Simulation summary

amorphous HfO2 with 6.7 F atoms/nm², Si atom (bonded to 3 H and Si; one of 2 alike) of intact adsorbed Si2H6, coverage 0.84 × 10¹⁴ cm⁻² | HSE06 ΔSCF on r2SCAN+rVV10 geometries (remark: not checked against measurements; one small patch, and a learned potential made the glass; the surface is metastable, as it has a lower form) | Si 2p3/2 core-level shift (CLS) from the line of Si with bonds to 3 H and to Si in gas-phase Si2H6 0.14 eV